Crystal & Symmetry & Case & Method & Remark & Result \\
\hline
amorphous SiO₂ surface bearing 4.1 OH groups per nm² & - & H2 adsorbed on a full inhibitor layer of (dimethylamino)trimethylsilane (bound by SiMe3(NMe2) + H* → SiC3H9* + C2H7N; 2.8 per nm²), 10 Pa gas pressure, 1.45 nm² cell & transition-state theory on r2SCAN+rVV10 & this method missed its lab check on layers' densities and losses; one patch of a glass that a learned potential made; the slab has a lower form & base-10 logarithm of the equilibrium fractional coverage of the intact adsorbate at 250 °C, without reactions -6.6 \\
Te–Te pair (neutral atoms, isolated) & - & lowest state found, E(AB) − E(A) − E(B) & scalar-relativistic r2SCAN & not checked against measurements & pair interaction energy at an interatomic distance of 0.8 Å 778.5 eV; pair interaction energy at an interatomic distance of 0.9 Å 495.9 eV; pair interaction energy at an interatomic distance of 1 Å 316.5 eV; pair interaction energy at an interatomic distance of 1.1 Å 205.4 eV; pair interaction energy at an interatomic distance of 1.2 Å 136.1 eV; pair interaction energy at an interatomic distance of 1.3 Å 91.71 eV \\
TeEt2 adsorbed on bare Cu(111) & - & undissociated, 1.14 molecules/nm² & r2SCAN+rVV10 & - & surface deformation energy 0.02 eV; adsorbate strain energy (distortion/interaction analysis) 0.07 eV; interaction energy (E_int) of the distorted fragments, adsorbate and surface -1.64 eV; E_ads,nl (nonlocal dispersion part of the adsorption energy) -0.56 eV \\
H/Si(111) at a coverage of one H on every top-layer Si atom & - & etch step (*Si)GeBr3 + HCl(g) → *SiH + GeBr3Cl(g) (HCl breaking the last Ge-Si back bond), supercell cross-section 1.15 nm² & RPBE//r2SCAN+rVV10 & not checked against measurements & E_ads of the reactant (negative if bound) 0.03 eV; reaction energy ΔEr (free reactants → free products) -0.42 eV; relative energy of the adsorbed product state (separated reactants = 0) -0.36 eV; desorption energy of the gas-phase product -0.07 eV \\
In-site Mg near the a-Al₂O₃/a-In₃GaZn₂O₈ interface & - & z = 2.4 Å into amorphous In₃GaZn₂O₈, with z = 0 at interface 1 & TASK & one site in one model; the glass itself may hold the carrier; includes a wider rearrangement of the stack; the same calculation in HSE06 missed its lab check & ε(+1/-1) − E_VBM, a-In₃GaZn₂O₈ 0.27 eV \\
tetragonal (P42/nmc) ZrO₂:V,N with V at a cation-site fraction of 12.5% and N at an anion-site fraction of 6.25% & - & fully relaxed Zr₂₈V₄O₆₀N₄ supercell, one special quasi-random structure & r²SCAN & not checked against measurements; the tetragonal cell is distorted, and is tetragonal only on average & smallest pseudocubic lattice constant 5.065 Å; intermediate edge length of the pseudocubic cell 5.071 Å; longest pseudocubic lattice parameter 5.284 Å \\
In-Zn-O in the amorphous phase (In:Zn at. ratio 2:1) & - & O atom (bonded to 2 In and 2 Zn; to 1 In and 2 Zn without the defect; 3.06 Å from the defect) at interstitial H (charge -1; as a hydroxyl; nearest metals Zn at 2.3 Å, Zn at 2.5 Å, In at 2.7 Å, In at 2.9 Å and In at 2.9 Å) & HSE06 on r2SCAN geometries & such values missed their lab check; a learned potential made the glass; it may ionize in a larger cell; metals trap two of the electrons, and in HSE06 such forms are almost never as stable as charge +1; includes a lasting rearrangement of the glass & ¹⁷O quadrupolar coupling constant C_Q -2.62 MHz \\
RhHCl₂ adsorbed on the Al/Rh-terminated RhAl(110) surface & - & - & rev-vdW-DF2 & - & net adsorbate charge (Bader partitioning of the electron density) -1.65 e; work function shift on adsorption at 1 adsorbate per 1.01 nm² 0.27 eV; maximum harmonic vibrational wavenumber of the adsorbate 1464 cm⁻¹ \\
isolated slab with 5 metal-atom layers built from bulk P21/c HfO₂ in the (111) orientation & - & HF coverage of 4 per 49 Å² on each side & r2SCAN on r2SCAN+rVV10 geometries & not checked against measurements; sensitive to the arrangement of H & unsigned vacuum potential jump ΔV_vac between opposite faces 0.00 eV \\
2H-tungsten disulphide & P6₃/mmc & Mo_W, 2H polytype, at the measured lattice, charge 0, atom: S with 1 Mo at 2.40 Å and 2 W at 2.40 Å, 2.4 Å from the defect & r²SCAN & - & ground-state Bader charge of S -0.66 e; change in S Bader charge relative to the perfect crystal 0.02 e \\
gaseous VCl3(NCO) & - & name: trichloro(isocyanato)vanadium & binary-encounter-Bethe (BEB) theory on Hartree-Fock orbitals with an ωB97M-V threshold & not checked against measurements; Hartree-Fock's electronic state may differ from DFT's & total electron ionization cross section at 10 eV 0.0266 Å²; total electron ionization cross section at 12 eV 0.165 Å²; total electron ionization cross section at 15 eV 1.06 Å²; total electron ionization cross section at 20 eV 4.32 Å²; total electron ionization cross section at 30 eV 9.27 Å²; total electron ionization cross section at 50 eV 13.7 Å² \\
surface reaction Al(N(CH₃)₂)F(ads) → AlF(ads) + N(CH₃)₂(ads) on NiAl(110) with Al/Ni termination & - & - & RPBE//rev-vdW-DF2 & - & reaction barrier measured from the adsorbed reactant 1.16 eV \\
the aqueous cleavage of the Si-Si bond of SiH2(SiH3)-SiH3 (a cluster model of silicon) by HF with acetic acid & - & 3 further explicit waters, etchant at 1 mol/L, its parts already together, associative path & B3LYP-D4/C-PCM & this method missed its lab check & Gibbs free energy increase at 25 °C between the two points that define the ωB97M-V barrier 123.6 kJ mol⁻¹ \\
HZO & Pc & (V_O–V_Zr) defect complex, polar orthorhombic phase, Hf and Zr in alternate (001) planes, charge -1, spin 1/2, on the O site with 1 Hf and 2 Zr at a mean 2.11 Å, about C1 symmetry, nucleus: Zr with 7 O at 2.07 to 2.27 Å, 3.79 Å from the atom with the most spin & HSE06 & this charge is never the stable one; the isotropic part lacks core polarization & ⁹¹Zr anisotropic hyperfine coupling constant b (A∥ = a + 2b) -1.26 MHz \\
an isolated pair of neutral Cr and Ag atoms & - & lowest electronic state found, spin-unrestricted & scalar-relativistic r2SCAN & - & total spin squared ⟨S²⟩ at an interatomic distance of 1.2 Å 3.76; total spin squared ⟨S²⟩ at an interatomic distance of 1.3 Å 8.77; total spin squared ⟨S²⟩ at an interatomic distance of 1.4 Å 8.77; total spin squared ⟨S²⟩ at an interatomic distance of 1.5 Å 8.77; total spin squared ⟨S²⟩ at an interatomic distance of 1.6 Å 8.78; total spin squared ⟨S²⟩ at an interatomic distance of 1.8 Å 8.80 \\
InGaZnO4 & P2/m & vacancy of Ga, Ga and Zn ordered in rows, charge -2, spin 1/2, about Cs symmetry, nucleus: Ga with 5 O at 1.82 to 2.18 Å, 3.92 Å from the atom with the most spin, mean of 2 alike & HSE06 & this charge is never the stable one; a lower, rearranged state exists; the state is in doubt; the isotropic part lacks core polarization & ⁶⁹Ga isotropic hyperfine coupling -5.30 MHz; dipolar hyperfine coupling T(⁶⁹Ga) (A∥ = A_iso + 2T) 0.73 MHz \\
α-aluminium oxide & R3̄c & (Hᵢ–Hᵢ) defect complex, charge 0, Ci symmetry, local vibrational mode: the 2nd highest of 5, mainly a rattling of the whole H2 molecule & HSE06 at r2SCAN's lattice & - & harmonic vibrational frequency 1267 cm⁻¹ \\
bare TiN(100) & - & reaction Si(nPr)(OMe)3 → C6H15O3Si* + H* (by C-H scission, with the H going to the surface's N; Si(nPr)(OMe)3 = trimethoxy(propyl)silane), 1.16 nm² cell & r2SCAN+rVV10 & crowded by its periodic images & H–N separation at the saddle point for the bond that forms 1.24 Å; C–H separation at the saddle point for the bond that breaks 1.61 Å; lower limit of the transition-state imaginary frequency 1149 cm⁻¹ \\
substitutional I on one Si site 3.0 Å below the Si-terminated NiSi₂(111) surface & - & - & rev-vdW-DF2 & this method missed its lab check on pure metals; a whole plane shifted sideways, so it may depend on the slab's size & energy to replace one silicon atom with iodine, referred to gaseous HI less half a molecule of H₂ and to solid silicon 3.65 eV; segregation energy E_seg with respect to the same type of site at a depth of 4.6 Å (negative if this site is favoured) -0.09 eV \\
TaN & P-6m2 & free-standing 1.07 nm diameter [0001] nanowire, 24 atoms per repeat, as Ta12N12, 300 K, current along the wire & RPBE on rescaled r2SCAN geometries & not checked against measurements; functionals differ widely on its moments; another spin state competes & conductance in the ballistic limit 8.24 G₀; specific ballistic conductance Gb/A 0.700 ×10¹⁵ S/m²; ballistic conductance per unit area normalised by its bulk value 25.0; conductivity ratio σ/σ_bulk assuming equal, constant relaxation times 29.4; relative contribution of the higher-conductance spin channel to the ballistic conductance 50 % \\
the reaction C2H5* → CH3* + CH2* on Hf/N-terminated HfN(100) & - & - & harmonic transition-state theory on RPBE//rev-vdW-DF2 & the program warned about an electronic state & log10 k_fwd (s⁻¹) at 200 °C -7.2; log10 k_fwd (s⁻¹) at 300 °C -3.6; log10 k_fwd (s⁻¹) at 400 °C -1.1; log10 kb (s⁻¹ per site, unit coverages) at 300 °C -2.4 \\
the fcc Cu(111) / CsCl-type NiAl(110) junction & - & listed from the bottom up, matched at 16:8 surface cells, strained by up to 2.6%, each crystal's close-packed rows turned from the last one's by 10° & r²SCAN & this method missed its lab check; an idealized interface & work of adhesion of NiAl on Cu 2.75 J m⁻² \\
gaseous RuMe(CO) & - & name: carbonyl(methyl)ruthenium & r2SCAN-D4//ωB97X-D3(BJ) & not checked against measurements & vertical IE 7.62 eV; ionization energy (adiabatic) 7.56 eV; vertical first electron affinity 0.95 eV \\
gaseous WF5 & - & name: tungsten pentafluoride & ωB97M-V//ωB97X-D3(BJ) & not checked against measurements & vertical IE 9.73 eV; ionization energy (adiabatic) 9.18 eV; vertical first electron affinity 1.67 eV; electron affinity (adiabatic) 2.35 eV; anion vertical detachment energy 3.26 eV \\
one Ru atom on suspended single-layer 1H-MoS₂ with a pair of neighbouring V_S in the upper face & - & - & RPBE on r2SCAN+rVV10 geometries & not checked against measurements; from below, a trap on the path costs more to leave & out-of-plane diffusion barrier across the sheet from the top side, from the landing site 2.85 eV; through-layer migration barrier for an atom landing on the lower face, relative to its landing site 1.04 eV \\
reaction Rh(Me-amd)(CO)2* + O* → Rh(CO)2* + CH3NC(CH3)(O)NCH3* on Rh(111) & - & Me-amd: N,N'-dimethylacetamidinate & harmonic transition-state theory on optB88-vdW//rev-vdW-DF2 & the same calculation in rev-vdW-DF2 missed its lab check on barriers; only an estimate, as no saddle converged & log10(kf/s⁻¹) at 200 °C, per site at unit coverages -6.7; log10(kf/s⁻¹) at 300 °C, per site at unit coverages -3.4; log10(kf/s⁻¹) at 400 °C, per site at unit coverages -1.0; log10 kb (s⁻¹ per site, unit coverages) at 300 °C 6.8 \\
the reaction C2H2* → CHC* + H* on Si-terminated IrSi(011) (axes b < a < c) & - & - & optB88-vdW//rev-vdW-DF2 & the same calculation in rev-vdW-DF2 missed its lab check & reaction barrier measured from the adsorbed reactant 1.28 eV; transition-state energy referenced to the vapour-phase reactant -0.83 eV \\
elementary step MoO₂Br₂* + B* → MoO₂Br* + BBr* on Mo(110) & - & - & RPBE//rev-vdW-DF2 & - & transition-state energy relative to the separately adsorbed reactants 1.04 eV \\
substitutional Cu on one Si site 6.1 Å below the Si-terminated CoSi₂(111) surface & - & - & BEEF-vdW on rescaled rev-vdW-DF2 geometries & the same calculation in rev-vdW-DF2 missed its lab check on pure metals; the thin clean slab is slightly more stable with its upper planes slid & formation energy of substitutional Cu on the Si site (referenced to the elemental solids) 1.24 eV \\
one added water molecule (whole or as two hydroxyls) in amorphous In-Ga-Zn oxide (In:Ga:Zn = 10:1:1) & - & at a site beside a void where it rests at charge 0 as two hydroxyls, with O bonded to In at 2.24 Å, In at 2.24 Å, In at 2.25 Å, and O bonded to Zn at 1.95 Å, In at 2.15 Å, Fermi level at the conduction band minimum, against water vapour & HSE06 & a learned potential made the glass; not checked against measurements, and a related check on crystals missed; without dispersion; one site in one model & defect formation energy, q = 0 -1.44 eV \\
scandium digermanide & Cmcm & DFT-r2SCAN optimised structure, c0 < a0 < b0 & r²SCAN & - & ballistic-limit conductance per cross-sectional area, current crossing the (111) plane 0.625 ×10¹⁵ S/m² \\
Ga-Zn-O in the amorphous phase (Ga:Zn at. ratio 1:1) & - & Zn atom (bonded to 4 O and 1 H; to 4 O without the defect; 1.86 Å from the defect) at interstitial H (charge -1; as H on metal; nearest metals Zn at 1.6 Å, Zn at 1.9 Å, Ga at 2.2 Å, Ga at 3.0 Å and Ga at 3.1 Å) & LAK on r2SCAN geometries & such values missed their lab check; a learned potential made the glass; usually not the lowest form at this charge & ⁶⁷Zn NMR quadrupolar coupling parameter C_Q 16.0 MHz \\